* Ga1 N2 Y1 [#156]: PBE computed band gap 0.96 eV